| compound | space group | functional | result |
|---|---|---|---|
| Cs₂ZrSb₂ | #72 | r2SCAN+rVV10 | average net Bader charge per Cs atom 0.74 e; average net Bader charge per Zr atom 1.52 e; average net Bader charge per Sb atom -1.49 e |
| Ba₂SmOsO₆ | #225 | DFT (r2SCAN) | average net Bader charge per Ba atom 1.59 e; average net Bader charge per Sm atom 2.13 e; average net Bader charge per Os atom 2.36 e; average net Bader charge per O atom -1.28 e |
| YZnIn | P63mc | DFT (r2SCAN) | average net Bader charge per Y atom 1.57 e; average net Bader charge per Zn atom -0.66 e; average net Bader charge per In atom -0.91 e |
| Ni₃Cu₂Si₂ | #166 | DFT (r2SCAN) | average net Bader charge per Ni atom -0.40 e; average net Bader charge per Cu atom 0.08 e; average net Bader charge per Si atom 0.51 e |